Formula	Space group	Case	Method	Remark	Result
In4P2AsSb	P1	Sn substituting for Sb, 1 in 4	hybrid DFT (HSE06)	doubtful: the step to a band edge, which was taken from another method's bands, may not hold here	theoretical energy gap between occupied and unoccupied states 0.000 eV
trigonal ordered GaTe0.5Se0.5	#156	neutral Se-site vacancy (V_Se) (site 3 of 4), 48-atom simulation cell	PBE+D3	-	theoretical energy gap between occupied and unoccupied states 0.185 eV
monoclinic ordered Sn0.3Ge0.3Si0.4	#8	neutral Si on the Ge site (Si_Ge) (next to 1 Ge and 3 Si), 30-atom simulation cell	DFT (r2SCAN)	-	theoretical energy gap between occupied and unoccupied states 0.000 eV
R8 Si	-	neutral interstitial Si (Si_i), 32-atom simulation cell	SCC-DFTB (tight binding)	-	theoretical energy gap between occupied and unoccupied states 0.000 eV
monoclinic ordered InP0.6Sb0.4	#8	substitutional Te impurity at the P site (Te_P) (site 1 of 2), 1 in every 9 substituted	r2SCAN+D3(BJ)	-	theoretical energy gap between occupied and unoccupied states 0.000 eV
tetragonal ordered MgTe0.5Se0.5	#115	substitutional Br impurity at the Te site (Br_Te), 1 in every 8 substituted	hybrid DFT (HSE06)	-	theoretical energy gap between occupied and unoccupied states 0.000 eV; net spin magnetization integrated over the cell 1 μ_B; highest spin magnetic moment among all atomic sites 0.013 μ_B
rhombohedral AgAlSSe	#160	substitutional Zn impurity at the Al site (Zn_Al), with 25% zinc and +3% equibiaxial strain parallel to (0001) in the ordered crystal's frame	DFT (LDA)	-	theoretical energy gap between occupied and unoccupied states 0.000 eV
orthorhombic HfSnZr2O6S2	#42	substitutional Cu impurity at the Zr site (Cu_Zr), 1 in every 4 substituted	DFT (r2SCAN)	-	theoretical energy gap between occupied and unoccupied states 0.884 eV